DFT results

C4H16B5NO11 in P1, No. 1, (001) biaxial strain, ε = -0.75% | HSE06+D3 | theoretical direct band gap: 7.237 eV
ZnPbSSe in P63mc, No. 186 | HSE06 | theoretical direct band gap: 1.631 eV
Cs2ZnSi in Cmcm | r2SCAN | theoretical direct band gap: 0.790 eV
SeF6 in Im-3m, No. 229, under 6 GPa pressure | evGW0@r²SCAN | theoretical direct band gap: 10.64 eV
C18H12N2S2 in P-1, No. 2 | HSE06+D3(BJ) | theoretical direct band gap: 1.326 eV
Cu4Hg2SiGeS4Se4 in P1, -0.8% biaxial strain in the (010) plane | PBEsol (remark: doubtful: the gap is so narrow that the bands may be crossed or inverted) | theoretical direct band gap: 0.056 eV
C2I4O2Pt2 in C2/c, No. 15, (010) biaxial strain, ε = -0.8% | HSE06+D3(BJ) | theoretical direct band gap: 2.649 eV | directionally averaged hole effective mass (harmonic mean): 1.756 m0
C20H17N3O3 in P1, at 1 GPa | DD-PBE0 | theoretical direct band gap: 5.298 eV
CClF3 in Cmc21, No. 36 | HSE12 | theoretical direct band gap: 9.196 eV
ScSiSe3 in P-31m, No. 162 | DD-PBE0 | theoretical direct band gap: 1.999 eV
LuSiNO2 in Imma, on the lattice of LuTiNO2 | HSE06 | theoretical direct band gap: 2.636 eV | optical transition energy (median): 8.850 eV
C9Fe3O9Te2 in P-1, No. 2 | HSE06 | theoretical direct band gap: 2.689 eV
Na2RbP in Pmmn, No. 59, at the lattice parameters of CsNa2P | HSE06 | theoretical direct band gap: 0.667 eV
monoclinic NbAlO4, +1.6% strain along [010], no Poisson relaxation | PBE0@PBE | theoretical direct band gap: 6.439 eV
ZnMgPb2Se4 in Pm, No. 6 | HSE06 | theoretical direct band gap: 2.546 eV | directionally averaged hole effective mass (harmonic mean): 0.628 m0
C5H4Br2OS2 in C2/c, at 3 GPa | DSH | theoretical direct band gap: 4.017 eV
LaAuOS in Cmme | BLYP | theoretical direct band gap: 1.236 eV
Sn2TiBaO6 in P4mm, No. 99 | PBEsol | theoretical direct band gap: 1.981 eV
monoclinic CBr4 in C2/c, No. 15, under 6 GPa pressure | vdW-DF2 | theoretical direct band gap: 2.326 eV
Al2TeSe2 in P1, No. 1, at the lattice parameters of Ga2TeSe2 | HSE12 | theoretical direct band gap: 3.311 eV
CdI2-type SiS2 in P-3m1, No. 164 | M06-2X | theoretical direct band gap: 5.151 eV
ordered GaTe0.5S0.5 in R3m, No. 160, uniaxial strain ∥ [1-100]: -1% | HSE06+D3 | theoretical direct band gap: 1.393 eV | strain-induced change in total energy: 0.726 meV atom⁻¹ | applied uniaxial stress (σ > 0 for tension): -0.803 GPa
Ag2P2O7 in C2/m, No. 12 | WC (remark: doubtful: the gap is so narrow that the bands may be crossed or inverted) | theoretical direct band gap: 0.272 eV
Al3N2As in Cmc21, No. 36, (001) biaxial strain, ε = +0.75% | LDA | theoretical direct band gap: 2.042 eV